r2SCAN+rVV10 run on Y6NiBi2 in #189 finished: distance between the nearest yttrium and nickel atoms = 2.84 Å, distance between the nearest yttrium and bismuth atoms = 3.27 Å
r2SCAN+U+rVV10 run on CuGa2Cl8 in #14 finished: distance between the nearest gallium and chlorine atoms = 2.12 Å, distance between the nearest copper and chlorine atoms = 2.31 Å
DFT (r2SCAN) run on Rh5CuZn2B2 in P4/mbm finished: distance between the nearest rhodium and boron atoms = 2.10 Å, distance between the nearest rhodium and copper atoms = 2.53 Å, distance between the nearest zinc and boron atoms = 2.54 Å
DFT (r2SCAN) run on Hf4Fe2Ga5 in P2/m finished: shortest Fe–Fe bond length = 2.47 Å, distance between the nearest iron and gallium atoms = 2.54 Å, distance between the nearest hafnium and iron atoms = 2.56 Å, shortest Ga–Ga bond length = 2.65 Å